{"formula": "monoclinic CaMgF4", "sg": "No. 13", "xc": "AFQMC on cohesion (with the RPA's size correction)", "AFQMC cohesive energy [eV per atom]": 5.155, "relative correlation contribution to the cohesive energy [%]": 23}